Simulation summary

Calculations on substitutional silicon on the gallium site (Si_Ga) in ordered CuGaTe₀.₅S₁.₅ (C2) (optimal growth conditions for forming the defect) with r2SCAN with HSE06 band edges (remark: further charges may be stable) yield a formation energy with Fermi level at valence band top (charge +1) of -0.20 eV, a formation energy with Fermi level at valence band top (charge 0) of 1.49 eV and a formation energy with Fermi level at valence band top (charge -1) of 3.03 eV.
Calculations on the (100) surface of LaV(PO4)2 (C2) (ending in O over O, from the bulk band edges) with r2SCAN+U yield an ionization potential of 7.41 eV.
With r2SCAN+rVV10, we obtain for the (10-10) facet of cadmium monosulfide (P6₃mc) (top layer CdS, then Cd₂S₂) a filled surface states above valence top of 0.47 eV and a tensile surface stress averaged over directions of -0.1 N/m.
With r2SCAN+U, we obtain for the (11-20) facet of hexagonal perovskite rubidium nickel trichloride (top layer Cl, then RbNiCl) an outer atoms move out from slab middle (Cl) of -0.10 Å.